Simulation summary

YbZnIn [P63/mmc], (10-10) surface, ending in ZnIn over 2 Yb by r2SCAN => azimuthally averaged tensile surface stress 1.6 N/m
strontium indium rhodium oxide (Sr3InRhO6) [No. 167], Ce_Sr by DD-RSH-CAM (remark: further charges may be stable) => (2+/+) charge transition level above the VBM 1.21 eV, (2+/+) charge transition level below the CBM 3.39 eV, (+/0) charge transition level above the VBM 3.64 eV, (+/0) charge transition level below the CBM 0.96 eV
bixbyite In2O3 [Ia-3] by r2SCAN => distance to the convex hull 0.0 meV atom⁻¹, cohesive energy (E_coh) 4.51 eV per atom, ρ_calc 7.04 g/cm³ [measured: cohesive energy 4.46 eV per atom (heats of formation), density 7.179 g/cm³ (D5_3)]
Ba2YAg5S6 [C2/m], (10-1) surface, ending in Ag over Ag by r2SCAN => calculated energy gap at the surface 1.63 eV
β-N4Si3, Si_N-Al_Si complex by r2SCAN => (2+/0) charge transition level above the VBM 1.20 eV, (0/2−) charge transition level above the VBM 3.04 eV
hexagonal La2O3, migration of the Ti interstitial, charge state +2, unpaired electrons: 2 by r2SCAN (remark: The lowest form's or the saddle's largest moves, in the smaller cell and then in HSE06, add up to over 0.8 Å, so HSE06's value is less sure) => migration barrier in the (0 0 1) plane 1.52 eV
rubidium lithium lead sulfide (RbLiPbS2) [No. 12] by r2SCAN+rVV10 => calculated minimum direct band gap with spin-orbit coupling 2.00 eV
CdCu2S3SeSi [No. 8], Cr_Cu by HSE06 => (+/0) charge transition level above the VBM 0.93 eV, (+/0) charge transition level below the CBM 1.16 eV
LaNi4B [P6/mmm], (0001) surface, ending in LaNi2 over 3 Ni by r2SCAN => work function φ 3.4 eV
magnesium bismuth antimonide (Mg3BiSb) [No. 156], (0001) facet, terminated by half a layer of Mg over Bi, from the bulk band edges by HSE06 => EA 3.4 eV
hafnium zirconium silicide (HfZr2Si2) [No. 127], (201) facet, terminated by Si over Zr by r2SCAN => work function φ 4.1 eV
aktashite (As4Cu6Hg3S12), Cu_As, on the 9b lattice site at 0.17, 0.12, 0.99 by r2SCAN with HSE06 band edges (remark: further charges may be stable) => number of unpaired electrons (q = -1) 1, number of unpaired electrons (q = -2) 0.00
hafnium zirconium oxide (Hf7ZrO16) [No. 119] by r2SCAN => volume per atom 11 Å³ per atom
gadolinium rhodium boride (GdRh3B2) [No. 191], (11-21) facet, terminated by half a layer of Rh over GdRh2B2 by r2SCAN => vertical relaxation of surface rhodium (negative towards the centre of the slab) -0.34 Å
MgZnSe2 [P-4m2], Zn on Se's site, in the growth that favours it most by r2SCAN+rVV10 with HSE06 band edges (remark: further charges may be stable) => E_f(q = -2, EF = E_VBM) 9.35 eV
Bi4S5Se [No. 12], Vac_Se by HSE06 (remark: further charges may be stable) => (2+/0) charge transition level above the VBM 0.41 eV, (2+/0) charge transition level below the CBM 0.58 eV
Sr-Rh compound Sr2Rh [No. 225], (110) facet, terminated by Sr2Rh over Sr2Rh by r2SCAN => work function φ 2.8 eV
erbium palladium phosphide (ErPdP) [No. 62], (001) facet, terminated by Pd over P by r2SCAN => vertical relaxation of surface palladium (negative towards the centre of the slab) -0.27 Å
cesium dysprosium sulfide (CsDyS4) [No. 125], O_S, in the growth environment that most promotes this defect by r2SCAN+rVV10 with HSE06 band edges (remark: further charges may be stable) => E_f(q = 0, EF = E_VBM) 1.86 eV, E_f(q = -2, EF = E_VBM) 3.67 eV
gadolinium hafnium oxide (Gd2HfO5) [No. 63], (100) facet, terminated by Gd2HfO5 over Gd2HfO5, from the bulk band edges by HSE06 => VBM depth below vacuum 6.1 eV
titanium copper oxide (Ti3CuO) [No. 63], (010) facet, terminated by 2 Ti over 2 Cu by r2SCAN => work function φ 3.2 eV
BrINp2O2 [No. 99] by HSE06 => calculated band gap energy Eg of the free-standing monolayer 2.50 eV
barium cadmium cobalt fluoride (BaCdCoF6) [No. 163] by r2SCAN+U => nearest-neighbour bond length d(Co–F) 2.05 Å, nearest-neighbour bond length d(Cd–F) 2.23 Å, nearest-neighbour bond length d(Ba–F) 2.61 Å
Zr2CoP [P21/m], (001) surface, ending in Zr over P by r2SCAN => azimuthally averaged tensile surface stress -0.3 N/m
alpha-Mg3Bi2 [P-3m1], Sn on Bi's site, in the growth that favours it most by r2SCAN+rVV10 with HSE06 band edges (remark: further charges may be stable) => E_f(q = -1, EF = E_VBM) 0.51 eV
L-FMg2N (100) surface, terminated by FMg2N over FMg2N, from the bulk band edges by HSE06 => EA 1.2 eV
YIr2B2 [Fddd], (001) surface, ending in YB2 over 2 Ir by r2SCAN => work function φ 3.4 eV
orthorhombic perovskite O3SnSr [No. 62], O_i, in the growth environment that most promotes this defect by r2SCAN with HSE06 band edges (remark: further charges may be stable) => defect formation enthalpy with the Fermi energy at midgap 3.02 eV
AsBBa3O3 [No. 194], La_Ba, on the 2b lattice site at 0, 0, 0.25 by r2SCAN with HSE06 band edges => (+/0) charge transition level above the VBM 2.23 eV, (+/0) charge transition level below the CBM 0.06 eV
Sb8Se3S9 [P-1], N on S's site, site 2i at 0.48 0.81 0.21 by r2SCAN+rVV10 with HSE06 band edges (remark: further charges may be stable) => (3+/−) charge transition level above the VBM 0.36 eV, (3+/−) charge transition level below the CBM 1.32 eV
m-HfO2, Vac_O-Lu_Hf complex by r2SCAN => (+/0) charge transition level above the VBM 3.11 eV, (0/−) charge transition level above the VBM 3.78 eV, (−/2−) charge transition level above the VBM 4.74 eV
Ag2CdGeTe2Se2 [C2], Al on Ge's site by r2SCAN+rVV10 with HSE06 band edges => (0/−) charge transition level above the VBM 0.05 eV, (0/−) charge transition level below the CBM 0.74 eV